Calculated properties

[r2SCAN meta-GGA] L12 PtAu3 [Pm-3m], neutral Au-on-Pt antisite, 32-atom cell (remark: doubtful): average DOS within approximately ±0.4 eV of the Fermi level = 0.358 states/eV per atom
[optB86b-vdW] B20 NiSi [P213], Pt substituting for Ni, 1 in 16: average DOS within approximately ±0.4 eV of the Fermi level = 0.368 states/eV per atom
[DFT (PBE)] trigonal Nb2WCN2 [P3m1], neutral Nb vacancy (next to 6 N), supercell size: 24 atoms: average DOS within approximately ±0.4 eV of the Fermi level = 0.320 states/eV per atom
[DFT (PBEsol)] orthorhombic Mg4AlInB12 [Immm]: average DOS within approximately ±0.4 eV of the Fermi level = 0.167 states/eV per atom, mixing enthalpy with respect to P6/mmm Mg2AlB6 and P6/mmm Mg2InB6 = 25.84 meV atom⁻¹
[DFT (PBE)] rhombohedral InGaP2 [R-3m]: average DOS within approximately ±0.4 eV of the Fermi level = 0.479 states/eV per atom
[DFT (PBE)] HfZrCN [P3m1], neutral C vacancy, 36-atom cell: average DOS within approximately ±0.4 eV of the Fermi level = 0.280 states/eV per atom
[r2SCAN+rVV10] orthorhombic NbW2MoSe8 [Pmm2], Sb dopant on a W site (site 2 of 2), sublattice concentration 1/4: average DOS within approximately ±0.4 eV of the Fermi level = 0.219 states/eV per atom
[rVV10] monoclinic SnGe2Sb2Te6 [Cm], neutral Te vacancy (site 6 of 6), supercell size: 33 atoms: average DOS within approximately ±0.4 eV of the Fermi level = 0.337 states/eV per atom
[DFT (PBEsol)] orthorhombic Pt10PbSnSi2 [Pmmm], neutral Pt vacancy (site 4 of 4), supercell size: 28 atoms: average DOS within approximately ±0.4 eV of the Fermi level = 0.247 states/eV per atom
[DFT (PBEsol)] 3R-calcium disilicide [R-3m], Ga dopant on a Si site, -1.2% (0001) epitaxial strain, dopant fraction 1/32: average DOS within approximately ±0.4 eV of the Fermi level = 0.221 states/eV per atom
[AM05] tetragonal SrIn2Ag [P4/mmm]: average DOS within approximately ±0.4 eV of the Fermi level = 0.381 states/eV per atom
[revTPSS] monoclinic Al2WMo3 [P2/m]: average DOS within approximately ±0.4 eV of the Fermi level = 0.634 states/eV per atom
[DFT (PBEsol)] orthorhombic Nb2CuAl [Pmmm], neutral Nb antisite on the Al site, supercell size: 32 atoms: average DOS within approximately ±0.4 eV of the Fermi level = 0.659 states/eV per atom
[DFT-LDA] trigonal Mn3SeTe2 [P-3m1], neutral Mn vacancy (next to 3 Se and 3 Te), supercell size: 24 atoms: average DOS within approximately ±0.4 eV of the Fermi level = 0.825 states/eV per atom, DOS spin polarization near E_F = -37.77 %, total spin magnetic moment of the cell = 44.37 Bohr magnetons, highest spin moment of any atom = 3.812 Bohr magnetons
[r2SCAN meta-GGA] AlB2-type scandium diboride: average DOS within approximately ±0.4 eV of the Fermi level = 0.266 states/eV per atom
[DFT (PBE)] trigonal Pt4Se5Te3 [P3m1]: average DOS within approximately ±0.4 eV of the Fermi level = 0.330 states/eV per atom
[PBE+D3(BJ)] trigonal TiSnS2Se2 [P3m1], In dopant on a Sn site, sublattice concentration 1/4: average DOS within approximately ±0.4 eV of the Fermi level = 0.277 states/eV per atom
[DFT (PBEsol)] trigonal Ti3NbAl2C2 [P3m1]: average DOS within approximately ±0.4 eV of the Fermi level = 0.384 states/eV per atom
[r2SCAN meta-GGA] PbNbO3 [Pm-3m], Ga substituting for Pb, 1 in 8: average DOS within approximately ±0.4 eV of the Fermi level = 0.359 states/eV per atom
[DFT (PBEsol)] orthorhombic Fe2Ni [Immm], Al dopant on a Ni site, sublattice concentration 1/9: average DOS within approximately ±0.4 eV of the Fermi level = 1.048 states/eV per atom, DOS spin polarization near E_F = -33.07 %, total spin magnetic moment of the cell = 49.63 Bohr magnetons, highest spin moment of any atom = 2.545 Bohr magnetons
[SCAN] hexagonal tungsten carbide, neutral O at an interstitial site, supercell size: 36 atoms (remark: doubtful: the average over energy may be far from the value at the Fermi level itself, and can even change the other way): average DOS within approximately ±0.4 eV of the Fermi level = 0.154 states/eV per atom
[r2SCAN meta-GGA] tetragonal Co3NiSi8 [I4/mmm], Fe dopant on a Ni site, sublattice concentration 1/4: average DOS within approximately ±0.4 eV of the Fermi level = 0.294 states/eV per atom
[DFT (PBEsol)] trigonal TiWAlC [P-3m1], Zn dopant on an Al site, dopant: Zn, 25%: average DOS within approximately ±0.4 eV of the Fermi level = 0.407 states/eV per atom
[DFT (PBE)] bcc Fe [Im-3m], Ni substituting for Fe, 3.12% Ni: average DOS within approximately ±0.4 eV of the Fermi level = 0.945 states/eV per atom, DOS spin polarization near E_F = 16.52 %, total spin magnetic moment of the cell = 71.44 Bohr magnetons, highest spin moment of any atom = 2.351 Bohr magnetons
[vdW-DF-C09] trigonal TiCoSi [P31m]: average DOS within approximately ±0.4 eV of the Fermi level = 0.698 states/eV per atom
[vdW-DF-C09] trigonal TaNbSSe3 [P3m1] (remark: doubtful): average DOS within approximately ±0.4 eV of the Fermi level = 0.686 states/eV per atom
[DFT-LDA] rhombohedral Ta3CN2 [R32]: average DOS within approximately ±0.4 eV of the Fermi level = 0.429 states/eV per atom
[DFT (PBE)] zinc-blende SnGe, Sb dopant on a Sn site, sublattice concentration 1/16: average DOS within approximately ±0.4 eV of the Fermi level = 0.132 states/eV per atom
[DFT (PBEsol)] tetragonal W3Ge2Si4 [I4/mmm], neutral Ge vacancy, supercell size: 36 atoms: average DOS within approximately ±0.4 eV of the Fermi level = 0.287 states/eV per atom
[DFT (PBEsol)] tetragonal HfTiN2 [P4/mmm], neutral N vacancy (next to 4 Hf and 2 Ti), supercell size: 32 atoms: average DOS within approximately ±0.4 eV of the Fermi level = 0.417 states/eV per atom
[DFT (PBEsol)] Ti2TaVGe2Si6 [C2]: average DOS within approximately ±0.4 eV of the Fermi level = 0.327 states/eV per atom, mixing enthalpy with respect to C2 TiVGeSi3 and C2 TiTaGeSi3 = 0.956 meV atom⁻¹
[WC] orthorhombic Ni3Zn3Ge2 [Pmm2], Si dopant on a Ge site (site 1 of 2), dopant: Si, 25%: average DOS within approximately ±0.4 eV of the Fermi level = 0.412 states/eV per atom